DFT results

With transition-state theory on HSE06-D3(BJ)//r2SCAN+rVV10, we obtain for the reaction O-H* + MoCl5 → O-MoCl4* + HCl (with that O pulled off the surface) on hydroxylated monoclinic HfO2(-111), with 2.3 terminal OH and 2.3 bridging OH per nm² (1.31 nm² cell, gas at 10 Pa) (remark: not checked against measurements; other bonds change too; with estimated vibrations) an Arrhenius activation energy for product desorption into the gas phase at 250 °C of 0.38 eV and a log10 k_des (k_des in s⁻¹) for the gaseous product at 250 °C of 11.5.

With rev-vdW-DF2//r2SCAN+rVV10, we obtain for the reaction [C6H6N]* + AlEt3 → Et* + [C6H6N]AlEt2 (AlEt3 = triethylaluminium) at a full inhibitor layer of aniline (bound by aniline → C6H6N* + ½ H2; 5.4 per nm²), less one molecule per cell, on bare Cu(111) (1.48 nm² cell) (remark: not checked against measurements; a lower path may exist; from a constrained structure, not a true saddle) an apparent barrier (transition state vs. separated reactants) of 2.05 eV and an activation barrier relative to the adsorbed state of 2.68 eV.

With transition-state theory on HSE06-D3(BJ)//r2SCAN+rVV10, we obtain for the reaction O-H* + HfCl4 → O-HfCl3* + HCl at a full inhibitor layer of butanethiol (bound by BuSH + OH* → C4H9S* + H2O; 5.5 per nm²), less one molecule per cell, on hydroxylated (0001) surface of wurtzite ZnO with 5.6 bridging OH groups per nm² (surface cell area 1.44 nm², p = 10 Pa) (remark: not checked against measurements; from a constrained structure, not a true saddle; the polar slab has an unscreened field; the top may be a constrained point on the way into the layer; with estimated vibrations) an activation energy of the reaction from the adsorbed state, from the local Arrhenius slope at 250 °C of 0.73 eV, a log10 of the rate constant from the adsorbed state in s⁻¹ at 250 °C of 6.1 and a decadic logarithm of the reaction probability per incident molecule at 250 °C of -2.6.

With transition-state theory on optB88-vdW//r2SCAN+rVV10, we obtain for the reaction [C2F3O2]* + HfCl4 → Cl* + [C2F3O2]HfCl3* at a full inhibitor layer of CF3COOH (bound by CF3COOH → C2O2F3* + ½ H2; 6.3 per nm²) on clean Ru(0001) (surface cell area 1.57 nm², p = 10 Pa) (remark: not checked against measurements; from a constrained structure, not a true saddle; the top may be a constrained point on the way into the layer; with estimated vibrations) a log10 of the rate constant from the adsorbed state in s⁻¹ at 250 °C of -10.3, a log10 of the back-reaction rate constant in s⁻¹ at 250 °C of -10.1 and a decadic logarithm of the reaction probability per incident molecule at 250 °C of -23.5.